1. F-decorated V_O near the interface between SiO2 and the polar Al0.25Ga0.75N surfaces, 1.0 Å into the amorphous SiO2 from interface 1, the metal face, (0001), of Al0.25Ga0.75N against SiO2: r²SCAN (remark: one site in one model; includes a wider rearrangement of the stack; not checked against measurements) F binding energy (positive if bound) relative to interstitial F 4.1 Å into amorphous SiO2, Fermi level at the VBM of Al0.25Ga0.75N 3.04 eV, energy gained by binding F, relative to interstitial F 4.1 Å into a-SiO2, for EF at the centre of the Al0.25Ga0.75N gap 3.53 eV